First-principles data

Formula	Space group	Method	Remark	Result	measured
orthorhombic Bi2SiO5	Cmc21	GW (G0W0 from r²SCAN)	-	computed direct gap Eg^dir 4.50 eV; Z(VBM) 0.78; quasiparticle residue at the bottom of the conduction band 0.84; computed Eg^SOC 4.19 eV; computed direct band gap with SOC 4.23 eV	-
monoclinic Ag2CuPdF6	P21/c	HSE06	-	computed direct gap Eg^dir 3.48 eV	-
orthorhombic Na2NiBr4	Cmmm	r²SCAN+U+rVV10	-	computed direct gap Eg^dir 2.86 eV	-
tetragonal BaAg2SiO4	I-42m	HSE06	-	computed direct gap Eg^dir 3.19 eV; computed Eg^SOC 2.06 eV	-
triclinic Pr(NO3)3·6H2O	P-1	HSE06	4f levels left out	computed direct gap Eg^dir 5.36 eV	-
Cd(BF4)F	C2/c	HSE06	-	computed direct gap Eg^dir 6.67 eV; computed Eg^SOC 6.66 eV	-
tetragonal Fe9Se8	P4mm	HSE06	-	computed direct gap Eg^dir 1.08 eV	-
KNaCo2Cl6	C2/c	r²SCAN+U+rVV10	-	computed direct gap Eg^dir 3.49 eV	-
Ruddlesden–Popper Cs2SnI2Cl2	-	HSE06	-	computed direct gap Eg^dir 2.02 eV; computed Eg^SOC 1.84 eV; computed direct band gap with SOC 1.84 eV	optical gap 2.62 eV (powder, diffuse reflectance)
monoclinic NaV(HPO4)2	C2/c	HSE06	-	computed direct gap Eg^dir 3.37 eV	-
monoclinic RaCr(PO4)2	C2/m	HSE06	-	computed direct gap Eg^dir 1.90 eV; computed Eg^SOC 1.80 eV	-
triclinic C6H7IN2S	P-1	HSE06	-	computed direct gap Eg^dir 2.23 eV; computed Eg^SOC 2.05 eV; computed direct band gap with SOC 2.05 eV	-